1. film of NbSn2 on Ge (110): r2SCAN interface energy per unit area 0.89 J m-2
2. cubic NbRuSb (100) on top of tetragonal BaTiO3 (100): r2SCAN+rVV10 with HSE06 band edges VBM of NbRuSb relative to BaTiO3 2.71 eV, CBM of NbRuSb relative to BaTiO3 0.42 eV
3. film of L12 ScRh3 (111) on hexagonal Nb4AlC3 (0001): r2SCAN+rVV10 ideal work of separation 4.78 J m-2, shortest interfacial contact distance 2.52 Å, contact potential difference -0.24 eV
4. film of L12 ThRh3 (111) on cubic Mg2Ge (111): r2SCAN+rVV10 (remark: this method failed a lab check: work of separation) ideal work of separation 2.06 J m-2
5. Ag (001)–anti-rutile-type Ti2N (111) interface: r2SCAN+rVV10 ideal work of separation 2.26 J m-2, adhesion energy W_ad (capped at twice the metal's surface energy) 2.26 J m-2, Young–Dupré contact angle 42 degrees, interface distance d_int 2.19 Å
6. orthorhombic Cu3Sn (001)/orthorhombic BaCO3 (100) interface: r2SCAN+rVV10 with HSE06 band edges (remark: this method failed a lab check: a barrier's change between two metals on one substrate) Schottky barrier to the conduction band 3.01 eV, Schottky barrier to the valence band 3.26 eV
7. Pd(001) on BaO-ended BaSnO3(001) (cubic perovskite structure): r2SCAN+rVV10 (remark: this method failed a lab check: a work of adhesion's change between two substrates) ideal work of separation 1.02 J m-2, adhesion energy W_ad (capped at twice the metal's surface energy) 1.02 J m-2, Young–Dupré contact angle 121 degrees
8. film of PdCu on AlN (000-1): r2SCAN with HSE06 band edges (remark: this method failed its lab check) Schottky barrier to the conduction band 4.09 eV, Schottky barrier to the valence band 1.51 eV
9. grossite CaAl4O7 (100) on top of orthorhombic Bi2TeO6 (110): r2SCAN+rVV10 with HSE06 band edges VBM of CaAl4O7 relative to Bi2TeO6 -0.63 eV, CBM of CaAl4O7 relative to Bi2TeO6 2.28 eV
10. Fe(110) on Ca-ended CaSnO3(010) (orthorhombic perovskite structure): r2SCAN+rVV10 with HSE06 band edges Schottky barrier to the conduction band 0.36 eV
11. film of orthorhombic MoO3 (100) on cubic BP (110): r2SCAN+rVV10 ideal work of separation 1.01 J m-2, shortest interfacial contact distance 1.38 Å, interface dipole potential 1.06 eV
12. KNbO3/BaxPb1−xTiO3 (x = 0.5) heterostructure grown on KNbO3(001): a dielectric-dependent hybrid with spin–orbit coupling (remark: this method failed a lab check: barrier for electrons) CBM of Ba0.5Pb0.5TiO3 relative to KNbO3 0.381 eV